DFT-r2SCAN gives orthorhombic VTa₅ (Cmmm) (+0.75% (010) biaxial strain) a calculated band-gap energy of 0.00 eV.